{"compound": "monoclinic ZrO2", "space_group": "P21/c", "system": "La on Zr's site next to Y on Zr's site, charge -1, spin 1/2, about C1 symmetry, nucleus: Zr with 7 O at 2.04 to 2.34 Å, 4.02 Å from the atom with the most spin", "method": "DD-PBE0 on HSE06 geometries", "remark": "this charge is never the stable one; the isotropic part lacks core polarization", "b(⁹¹Zr) (axial hf coupling, A∥ = a + 2b) [MHz]": -3.88}
{"compound": "ordered Hf0.5Zr0.5O2", "space_group": "Pc", "system": "La_Hf–V_O complex, polar orthorhombic phase, Hf and Zr in alternate (001) planes, charge -2, spin 1/2, on the O site with 2 Hf and 1 Zr at a mean 2.11 Å, about C1 symmetry, nucleus: Zr with 6 O at 2.05 to 2.38 Å, 5.06 Å from the atom with the most spin", "method": "HSE06", "remark": "hardly checked against measurements for such a metal; the orbital term is left out, and may be large; the isotropic part lacks core polarization", "b(⁹¹Zr) (axial hf coupling, A∥ = a + 2b) [MHz]": 1.21}